Calculated properties

Within r2SCAN, PdCu4Ag in Cmmm is found to have a colour CIELAB (L*) of 84, a colour CIELAB (a*) of 0.00, a colour CIELAB (b*) of 5 and a colour CIELAB (C*) of 5.
Within r2SCAN, NdCoAsO in P4/nmm is found to have an absorption of a small sphere in water (400 to 700 nm) of 19 μm²/μm³ and an absorption of a small sphere in water (700 to 1350 nm) of 6.7 μm²/μm³.
K2Cu3As4O12 in C2/m, no. 12 was studied in r²SCAN+U, where its electrons per atom (filled shells, As 4p) equals 1.5, its band centre from the valence band top (filled shells, As 4p) equals -4.35 eV, its electrons per atom (filled shells, O 2p) equals 5.0 and its band centre from the valence band top (filled shells, O 2p) equals -2.99 eV.
Within r2SCAN, ScPtIn2 in Cmcm, no. 63 is found to have a plasma frequency of 3.80 eV, a rms Fermi velocity of 5.28 ×10⁵ m/s, a resistivity times mean free path of 19.2 ×10⁻¹⁶ Ω m², a lowest plasma frequency of 3.49 eV, a highest plasma frequency of 4.31 eV and a resistivity times mean free path along best axis of 15.5 ×10⁻¹⁶ Ω m².
Within r2SCAN, Sc2NiOs3 in R-3m is found to have a nearest neighbours (Ni–Os) of 2.56 Å, a nearest neighbours (Os–Os) of 2.56 Å and a nearest neighbours (Sc–Os) of 2.99 Å.
pyrochlore Ce2Hf2O7 was studied in r²SCAN+U, where its electron density of states mass equals 11 m_e, its effective density of conduction states at 300 K equals 9.7e+20 per cm³, its distance to the next conduction band of its spin equals 0.00 eV, its distance to the conduction bottom of the other spin equals 0.50 eV, its hole density of states mass equals 17 m_e and its effective density of valence states at 300 K equals 1.7e+21 per cm³.
Rb3LuP2 in Ibam, no. 72 was studied in r²SCAN+rVV10, where its volume equals 36 Å³/atom.
PbPuTiO6 in P-31c was studied in HSE06, where its computed least direct gap equals 2.18 eV.